TeZn, C_{i} / HSE06 / distance between C and its nearest neighbor Zn in the +1 charge state 1.91 Å / distance between C and its nearest neighbor Zn in the 0 charge state 1.96 Å / distance between C and its nearest neighbor Zn in the -1 charge state 1.91 Å / distance between C and its nearest neighbor Zn in the -2 charge state 1.95 Å